{"compound": "V2ZnSn2", "space_group": "No. 6", "method": "r2SCAN", "formation energy [eV/atom]": -0.02}
{"compound": "Ga5Al3As8", "space_group": "No. 81", "method": "r2SCAN", "formation energy [eV/atom]": -0.52}
{"compound": "LiV2Co2Pd7", "space_group": "P4/mmm", "method": "PBEsol", "formation energy [eV/atom]": -0.23}
{"compound": "HfNi4As4", "space_group": "No. 6", "method": "r2SCAN+rVV10", "formation energy [eV/atom]": -0.46}
{"compound": "Ba2Bi2OSe4", "space_group": "No. 11", "method": "r2SCAN", "formation energy [eV/atom]": -1.47}
{"compound": "CuTiSbS4", "space_group": "No. 74", "method": "r2SCAN+rVV10", "formation energy [eV/atom]": -0.83}
{"compound": "Ag5Au3Si2", "space_group": "Pmma", "method": "r2SCAN", "formation energy [eV/atom]": -0.03}
{"compound": "LiSc2VN4", "space_group": "No. 2", "system": "NSP calculation", "method": "r2SCAN", "formation energy [eV/atom]": -1.54}
{"compound": "SrMgH4", "space_group": "No. 36", "method": "r2SCAN", "formation energy [eV/atom]": -0.49}
{"compound": "W2Ga", "space_group": "No. 63", "method": "r2SCAN", "formation energy [eV/atom]": 0.18}
{"compound": "Ba2NiPdO5", "space_group": "P-1", "method": "r2SCAN", "formation energy [eV/atom]": -1.86}
{"compound": "NbCoB", "space_group": "No. 189", "method": "r2SCAN", "formation energy [eV/atom]": -0.56}